Simulation summary

With DD-RSH-CAM, we obtain for Ni on Ga's site in Ga7AlAs8 [F-43m] (an ordered alloy, on the 4a site with 4 As neighbours at a mean 2.46 Å) (remark: this charge state isn't settled) a nearest-neighbour Ni–As distance, charge state -1 of 2.45 angstrom and a Ni dopant offset from the lattice site at q = -1 of 0.08 angstrom.